Al3GaH4Na4P4 (No. 8) by PBEsol+D3 (remark: doubtful: it includes the strain energy of another functional's geometry) → mixing enthalpy with respect to P63mc NaAlPH and P63mc NaGaPH 0.898 meV atom⁻¹